gas-phase dissociation FeCpEt(CO)2⁺ → FeCp(CO)2 + C2H5⁺
functional: ωB97M-V//ωB97X-D3(BJ)
remark: not checked against measurements
energy change on dissociation at 0 K: 2.50 eV

gas-phase dissociation SiCl(NMe2)3⁺ → SiCl(NMe2)2 + NMe2⁺ (rearranged)
functional: ωB97M-V//ωB97X-D3(BJ)
remark: not checked against measurements
energy change on dissociation at 0 K: 2.41 eV

gas-phase dissociation SePhCl⁻ → SeCl⁻ + Ph
functional: ωB97M-V//ωB97X-D3(BJ)
remark: not checked against measurements
energy change on dissociation at 0 K: 2.40 eV

the gas-phase dissociation Pt(CO)3(CNMe)⁺ → Pt(CO)2(CNMe) + CO⁺, CNMe: methyl isocyanide
functional: ωB97M-V//ωB97X-D3(BJ)
remark: not checked against measurements
energy change on dissociation at 0 K: 7.48 eV

gas-phase dissociation MnEt(CO)4⁺ → MnEt(CO)3 + CO⁺
functional: ωB97M-V//ωB97X-D3(BJ)
remark: not checked against measurements; far from the other functionals; the double hybrid and the other functionals disagree
energy change on dissociation at 0 K: 8.11 eV

gas-phase dissociation Nb(O)H(OiPr)2⁺ (rearranged) → Nb(O)H(OiPr) + OiPr⁺ (rearranged)
functional: ωB97M-V//ωB97X-D3(BJ)
remark: not checked against measurements
energy change on dissociation at 0 K: 3.48 eV

gas-phase dissociation V(NtBu)Br3⁻ → V(NtBu)Br2 + Br⁻
functional: ωB97M-V//ωB97X-D3(BJ)
remark: not checked against measurements; the double hybrid and the other functionals disagree
energy change on dissociation at 0 K: 2.54 eV

gas-phase dissociation ScH(NMe2)2⁺ → ScH(NMe2) + NMe2⁺ (rearranged)
functional: ωB97M-V//ωB97X-D3(BJ)
remark: not checked against measurements
energy change on dissociation at 0 K: 2.15 eV

gas-phase dissociation CrO2(OH)(OiPr)⁻ → CrO2(OH)⁻ + OiPr
functional: ωB97M-V//ωB97X-D3(BJ)
remark: not checked against measurements; the double hybrid and the other functionals disagree
energy change on dissociation at 0 K: 3.02 eV

the gas-phase dissociation MgCp(iPr)⁺ → Mg(iPr) + Cp⁺
functional: ωB97M-V//ωB97X-D3(BJ)
remark: not checked against measurements
energy change on dissociation at 0 K: 4.63 eV

gas-phase dissociation MgCpPh⁺ → MgPh⁺ + Cp
functional: ωB97M-V//ωB97X-D3(BJ)
remark: not checked against measurements
energy change on dissociation at 0 K: 2.39 eV

gas-phase dissociation SbH2(OtBu)⁻ → SbH(OtBu) + H⁻
functional: ωB97M-V//ωB97X-D3(BJ)
remark: not checked against measurements
energy change on dissociation at 0 K: 2.01 eV

gas-phase dissociation Ti(tBu)(OMe)3⁺ → Ti(OMe)3 + tBu⁺
functional: ωB97M-V//ωB97X-D3(BJ)
remark: not checked against measurements
energy change on dissociation at 0 K: 1.49 eV

BCl2(NC4H8)⁻(g) → BCl2⁻(g) + NC4H8(g), ligand: pyrrolidino
functional: ωB97M-V//ωB97X-D3(BJ)
remark: not checked against measurements; the ion is at best metastable; a dipole-bound anion wouldn't show in this basis
energy change on dissociation at 0 K: 3.32 eV

gas-phase dissociation Hf(SiCl3)(NMe2)3⁻ → Hf(NMe2)3⁻ + SiCl3
functional: ωB97M-V//ωB97X-D3(BJ)
remark: not checked against measurements
energy change on dissociation at 0 K: 4.01 eV

gas-phase dissociation ZrCl3(hmds)⁺ → ZrCl2(hmds)⁺ (rearranged) + Cl, hmds: bis(trimethylsilyl)amido
functional: ωB97M-V//ωB97X-D3(BJ)
remark: not checked against measurements
energy change on dissociation at 0 K: 1.83 eV